monoclinic CeSrK2Se4 (space group P2/m); r²SCAN+rVV10; mean Bader basin volume (K): 21.9 Å³; mean Bader basin volume (Sr): 19.3 Å³; mean Bader basin volume (Ce): 20.0 Å³; mean Bader basin volume (Se): 41.2 Å³
orthorhombic GaSr (space group Pnma); DFT (r2SCAN); mean Bader basin volume (Sr): 23.6 Å³; mean Bader basin volume (Ga): 39.1 Å³
orthorhombic Ni3Ba2Si5 (space group Ibam); DFT (r2SCAN); mean Bader basin volume (Ba): 27.1 Å³; mean Bader basin volume (Ni): 16.0 Å³; mean Bader basin volume (Si): 19.4 Å³
monoclinic InCuPd4 (space group C2/m); DFT (r2SCAN); mean Bader basin volume (Pd): 16.1 Å³; mean Bader basin volume (Cu): 11.9 Å³; mean Bader basin volume (In): 14.4 Å³
rhombohedral Co5CuO8 (space group R-3m); r²SCAN+U; mean Bader basin volume (Cu): 7.5 Å³; mean Bader basin volume (Co): 8.6 Å³; mean Bader basin volume (O): 10.4 Å³
Sr2MgCu3Ga4 (space group P-4m2); DFT (r2SCAN); mean Bader basin volume (Sr): 18.8 Å³; mean Bader basin volume (Mg): 7.4 Å³; mean Bader basin volume (Cu): 19.8 Å³; mean Bader basin volume (Ga): 23.5 Å³
orthorhombic MnCaSrS3 (space group Pnma); DFT (r2SCAN); mean Bader basin volume (Sr): 18.3 Å³; mean Bader basin volume (Ca): 14.1 Å³; mean Bader basin volume (Mn): 12.8 Å³; mean Bader basin volume (S): 30.4 Å³
C16H13FN2O6 (space group P21); r²SCAN+rVV10; mean Bader basin volume (C): 8.6 Å³; mean Bader basin volume (H): 5.7 Å³; mean Bader basin volume (O): 16.0 Å³; mean Bader basin volume (N): 12.0 Å³; mean Bader basin volume (F): 15.3 Å³
tetragonal InRh3V2 (space group P4/mmm); DFT (r2SCAN); mean Bader basin volume (V): 9.7 Å³; mean Bader basin volume (Rh): 17.6 Å³; mean Bader basin volume (In): 15.4 Å³
tetragonal GaZn2Rh3 (space group P4/mmm); DFT (r2SCAN); mean Bader basin volume (Rh): 16.2 Å³; mean Bader basin volume (Zn): 10.5 Å³; mean Bader basin volume (Ga): 10.5 Å³
triclinic NbTiO4 (space group P-1); r²SCAN+U; mean Bader basin volume (Ti): 8.2 Å³; mean Bader basin volume (Nb): 9.1 Å³; mean Bader basin volume (O): 12.6 Å³
monoclinic Au8Pd2Y (space group C2/m); DFT (r2SCAN); mean Bader basin volume (Y): 13.1 Å³; mean Bader basin volume (Pd): 15.7 Å³; mean Bader basin volume (Au): 18.9 Å³
triclinic C10H18Cl2CoN6 (space group P-1); r²SCAN+rVV10; mean Bader basin volume (Co): 12.4 Å³; mean Bader basin volume (C): 9.3 Å³; mean Bader basin volume (N): 13.3 Å³; mean Bader basin volume (H): 5.6 Å³; mean Bader basin volume (Cl): 32.5 Å³
triclinic NiC8H12S4 (space group P-1); r²SCAN+rVV10; mean Bader basin volume (Ni): 13.5 Å³; mean Bader basin volume (C): 10.0 Å³; mean Bader basin volume (H): 6.3 Å³; mean Bader basin volume (S): 25.5 Å³
NaCuMnCl5 (space group C2/c); r²SCAN+U+rVV10; mean Bader basin volume (Na): 9.5 Å³; mean Bader basin volume (Cu): 13.9 Å³; mean Bader basin volume (Mn): 14.1 Å³; mean Bader basin volume (Cl): 31.6 Å³
tetragonal ZrTlCs2OF5 (space group I4mm); DFT (r2SCAN); mean Bader basin volume (Cs): 36.8 Å³; mean Bader basin volume (Tl): 28.1 Å³; mean Bader basin volume (Zr): 10.1 Å³; mean Bader basin volume (O): 18.7 Å³; mean Bader basin volume (F): 16.6 Å³